Sr₃YIr₈ [#160]; DFT-r2SCAN; log-log slope of magnetic moment versus volume: 2.04; bulk modulus of elasticity: 171 GPa
GdIr₄B₄ [#86]; DFT-r2SCAN; log-log slope of magnetic moment versus volume: 0.01; bulk modulus of elasticity: 247 GPa